Computed values

compound & case & functional & remark & out-of-plane IR intensity per cell [km/mol] \\
\hline
α-cristobalite SiO2(101) with 4.9 single silanols per nm² & band of the bend of OH bonded to Ta (mixed with the motion of the slab's own bonds; the 2nd highest in wavenumber of 3 such; 3 modes per cell) at the reacting site before the step Ta-O-H* + HfCl4 → Ta-O-HfCl3* + HCl (earlier: TaCl5 binds at O-H and loses Cl as HCl, then H2O replaces the grafted group's Cl with OH, releasing HCl (four times)), 1.6 nm² cell & GGA-PBEsol & not checked against measurements; less sure, as it couples to atoms that were held & 68 \\